DFT results

low-cristobalite SiO2 (101) facet terminated by single silanols at 4.9/nm², C atom (in C9H22N3, which has no bond to the surface; bonded to 3 H and N; one of 2 alike) of reacted N,N'-diisopropyl-N'',N''-dimethylguanidine (turned into C9H22N3 (with H from the slab, with no bond to the surface)), surface coverage 0.61 nm⁻² by HSE06 ΔSCF on r2SCAN+rVV10 geometries (remark: not checked against measurements; other products may be lower) -> core-level C 1s binding-energy shift (relative to C bonded to 3 H and N in gaseous Hguan, a mean over 2 such atoms) 0.58 eV
hydroxylated α-Al2O3 (0001) facet with bridge-bonded OH at a surface concentration of 15.3/nm², C atom (in a molecule with no bond to the surface; bonded to H and 2 C; one of 5 alike) of intact adsorbed PhSH, surface coverage 0.73 nm⁻² by r2SCAN ΔSCF on r2SCAN+rVV10 geometries (remark: not checked against measurements) -> core-level C 1s binding-energy shift (relative to C bonded to H and 2 C in gaseous PhSH, a mean over 5 such atoms) -0.87 eV, initial-state part of the C 1s shift (relative to C bonded to H and 2 C in gaseous PhSH, a mean over 5 such atoms) -0.04 eV, final-state (screening) part of the C 1s shift (relative to C bonded to H and 2 C in gaseous PhSH, a mean over 5 such atoms) -0.83 eV